Formula	System	Functional	Remark	Ionization potential [eV]
WMoS₃Se	sheet	HISS	doubtful	6.5